Q: What does DFT (PBEsol) give for a (111) slab of Br$_6$PoRb$_2$ (Fm$\bar{3}$m) (18.7 Å thick)?
A: The valence band maximum below the vacuum level is 6.42 eV.

Task: estimate the HLE16 result for a (100) slab of copper niobate (CuNb$_2$O$_6$) (P$\bar{1}$) (7.3 Å thick) (remark: not the ground state).
Answer: valence band maximum below the vacuum level 8.31 eV

Task: estimate the SCAN result for a freestanding sheet of β-copper(I) iodide (P$\bar{3}$m1) (3-layer).
Answer: valence band maximum below the vacuum level 4.94 eV
Experimentally, CuI (F-43m) has an ionisation energy of 6 eV (photoemission threshold).

Q: What does DFT (r2SCAN) give for a (100) slab of CaMnOS (Cmc2$_1$) (9.4 Å thick) (remark: not the ground state)?
A: The valence band maximum below the vacuum level is 3.81 eV.

Q: What does hybrid DFT (HSE06) give for a (10$\bar{1}$0) slab of Ba$_3$PoSe$_2$ (P$\bar{3}$m1) (16.4 Å thick)?
A: The valence band maximum below the vacuum level is 4.31 eV.

Q: What does DFT (LDA) give for a (110) slab of HLaO (F$\bar{4}$3m) (6.0 Å thick)?
A: The valence band maximum below the vacuum level is 4.39 eV.

Task: estimate the DFT (LDA) result for the (010) surface of CaAgSb (Pnma) (9.1 Å film).
Answer: valence band maximum below the vacuum level 3.93 eV

Q: What does DFT (PBEsol) give for the (001) surface of Pb2O3 (P21/c) (10.8 Å film)?
A: The valence band maximum below the vacuum level is 5.65 eV.

Task: estimate the DFT (PBEsol) result for a (010) slab of S$_2$SnSr (P2$_1$/m) (8.3 Å thick).
Answer: valence band maximum below the vacuum level 4.46 eV

Task: estimate the TASK result for a sheet of Hf3Zr2S5Se5 (Cm) (1 layer).
Answer: valence band maximum below the vacuum level 6.25 eV

Q: What does rVV10 give for a freestanding sheet of Br$_6$Mn$_2$Pb (C2/m) (2-layer)?
A: The valence band maximum below the vacuum level is 6.18 eV.

Task: estimate the hybrid DFT (HSE06) result for a (010) slab of Cs$_2$PdSb$_2$ (Cmcm) (7.5 Å thick).
Answer: valence band maximum below the vacuum level 2.57 eV

Task: estimate the hybrid DFT (HSE06) result for a (100)-oriented slab of ordered In$_{0.5}$Ga$_{0.5}$N (~8 Å thick ({11-20} of the parent hexagonal lattice)).
Answer: valence band maximum below the vacuum level 5.98 eV

Task: estimate the DFT (r2SCAN) result for a (11$\bar{2}$0) slab of ordered Sn$_{0.25}$Ge$_{0.75}$ (R3m) (d$_{slab}$ = 6.3 Å, hydrogen termination).
Answer: valence band maximum below the vacuum level 4.74 eV

Task: estimate the optB88-vdW result for a (11$\bar{2}$0) slab of Cl$_6$KLiPd (P312) (9.4 Å thick).
Answer: valence band maximum below the vacuum level 7.40 eV

Task: estimate the DFT (r2SCAN) result for a (11$\bar{2}$0) slab of GdOPZn (R$\bar{3}$m) (3.9 Å thick).
Answer: valence band maximum below the vacuum level 4.72 eV

Q: What does DFT (LDA) give for a sheet of Ge2STe (Pmc21) (4 layers) (remark: doubtful)?
A: The valence band maximum below the vacuum level is 4.23 eV.

Task: estimate the WC result for a (001) slab of AgS$_4$SrTa (P2$_1$/m) (7.7 Å thick).
Answer: valence band maximum below the vacuum level 5.60 eV

Q: What does DFT (r2SCAN) give for a (010)-oriented slab of Ag$_2$F$_4$Pd (~9 Å thick, indexed on the ordered crystal's axes)?
A: The valence band maximum below the vacuum level is 6.15 eV.

Task: estimate the r2SCAN+rVV10 result for a freestanding sheet of PbSeTeZn (P3m1) (3-layer) (remark: doubtful).
Answer: valence band maximum below the vacuum level 5.30 eV

Task: estimate the HISS result for a (010) slab of Br$_3$ClPdTl$_2$ (Amm2) (10.1 Å thick).
Answer: valence band maximum below the vacuum level 6.32 eV

Task: estimate the hybrid DFT (HSE06) result for a (100) slab of Mg$_2$N$_2$Zn (C2/m) (9.3 Å thick).
Answer: valence band maximum below the vacuum level 5.19 eV

Task: estimate the DFT (r2SCAN) result for a (101) slab of Br$_4$CoCu$_2$ (I$\bar{4}$2m) (14.8 Å thick).
Answer: valence band maximum below the vacuum level 5.69 eV

Q: What does N12 give for a (10-10) film of CsBr (about 13 Å thick)?
A: The valence band maximum below the vacuum level is 4.42 eV.

Task: estimate the r2SCAN-L result for a (100) slab of ordered TlBr$_{0.8}$I$_{0.2}$ (C2/m) (20.3 Å thick).
Answer: valence band maximum below the vacuum level 5.37 eV

Q: What does rMGGAC give for a freestanding sheet of As$_2$S$_2$Se (P2$_1$/c) (1L)?
A: The valence band maximum below the vacuum level is 6.06 eV.

Q: What does HISS give for a (001) slab of GaLiO$_6$Si$_2$ clinopyroxene (C2/c) (7.4 Å thick)?
A: The valence band maximum below the vacuum level is 8.03 eV.

Task: estimate the rMS-RPBEl result for a (11$\bar{2}$0)-oriented slab of FGeSr (about 8 Å thick, orientation given in the ordered crystal's axes, with tin in place of the outermost germanium).
Answer: valence band maximum below the vacuum level 3.38 eV

Q: What does DFT (r2SCAN) give for a (100) slab of Br$_5$CsMgRb$_2$ (Immm) (7.9 Å thick)?
A: The valence band maximum below the vacuum level is 5.33 eV.

Q: What does hybrid DFT (HSE06) give for a (11$\bar{2}$0) slab of ordered AlP$_{0.5}$Sb$_{0.5}$ (R3m) (8.2 Å thick)?
A: The valence band maximum below the vacuum level is 5.52 eV.

Task: estimate the HISS result for a freestanding sheet of H$_2$S$_2$SeTh$_2$.
Answer: valence band maximum below the vacuum level 8.26 eV

Q: What does HSE12s give for a (11$\bar{2}$0) slab of AlGe$_2$InSr (P3m1) (8.7 Å thick)?
A: The valence band maximum below the vacuum level is 3.74 eV.